Computed values

[DFT (PBE)] zinc-blende AlP, at a pressure of 0.5 GPa: hole effective mass (harmonic mean over directions) = 0.353 m_e